DFT results

With HSE06 hybrid DFT, we obtain for orthorhombic SrYPtGa in #38 a B0 of 51 GPa.
With DFT (PBEsol), we obtain for rhombohedral Ba3Ca3Bi2SbH3 in #155 a B0 of 34 GPa.
With PET-OMAD-S (machine-learned potential), we obtain for rhombohedral RbIrS2 in #166 a B0 of 79 GPa.
With DFT (PBEsol), we obtain for tetragonal ordered AlP0.4As0.6 in #119 a B0 of 78 GPa.
Calculations on orthorhombic ordered Sc0.625Ga0.375N in #47 with DFT (PBEsol) yield a B0 of 208 GPa.
Calculations on monoclinic Ca4Zn2NiRu3 in #8 with PET-OMat-S (machine-learned potential) yield a B0 of 71 GPa.
With PET-MAD-S 1.6 (machine-learned potential), we obtain for tetragonal LiHg2TlS4 in #121 a B0 of 44 GPa.
With DFT (PBEsol), we obtain for PtCoGeSi in Pmn21 a B0 of 186 GPa.